Computed values

Task: estimate the r2SCAN meta-GGA result for a (310)-oriented surface of Zr2VSi2 in P4/mbm.
Answer: surface energy 2.1 J m⁻²

Task: estimate the r2SCAN+rVV10 result for a (105)-oriented surface of BaBe2As2 in I4/mmm.
Answer: surface energy 0.8 J m⁻²

Q: What does r2SCAN meta-GGA give for a (101)-oriented surface of FeRh2Zn in I4/mmm?
A: The surface energy is 2.3 J m⁻².

Task: estimate the r2SCAN+rVV10 result for a (102)-oriented surface of SrY2Ga2O7 in I4/mmm.
Answer: surface energy 1.4 J m⁻²

Task: estimate the r2SCAN meta-GGA result for the (11-21) surface of Sm3NiAl3Si2 in P-62m (no spin).
Answer: surface energy 1.3 J m⁻²

Task: estimate the r2SCAN meta-GGA result for a (001)-oriented surface of Hf3Ni2Si3 in Cmcm (without spin polarization).
Answer: surface energy 2.3 J m⁻²

Q: What does r2SCAN meta-GGA give for a (210)-oriented surface of NiIr3Si2 in P-4m2 (without spin polarization)?
A: The surface energy is 2.3 J m⁻².

Task: estimate the r2SCAN meta-GGA result for a (102)-oriented surface of IrPd4Sb5 in C2/c (remark: perhaps lowered by a distortion).
Answer: surface energy 0.8 J m⁻²

Task: estimate the r2SCAN meta-GGA result for a (010)-oriented surface of Zr2Ni3Si5 in Ibam (without spin polarization).
Answer: surface energy 1.6 J m⁻²

Task: estimate the DFT (PBEsol) result for a (010)-oriented surface of Ba2PtAu2 in Cmcm.
Answer: surface energy 0.3 J m⁻²

Q: What does r2SCAN meta-GGA give for a (21-30)-oriented surface of 2H-copper scandium oxide?
A: The surface energy is 1.1 J m⁻².

Q: What does r2SCAN+rVV10 give for the (0001) surface of KNdTeSe in R3m?
A: The surface energy is 0.5 J m⁻².

Q: What does r2SCAN meta-GGA give for the (0001) surface of Na2Sn(PO4)2 in P-3?
A: The surface energy is 0.4 J m⁻².

Task: estimate the r2SCAN meta-GGA result for a (101)-oriented surface of NiPd3 in P4/mmm.
Answer: surface energy 1.8 J m⁻²

Q: What does r2SCAN+rVV10 give for a (201)-oriented surface of Ba4TiBi4 in C2/c?
A: The surface energy is 0.5 J m⁻².

Q: What does r2SCAN meta-GGA give for a (111)-oriented surface of Zr2W3Re in P4332?
A: The surface energy is 3.2 J m⁻².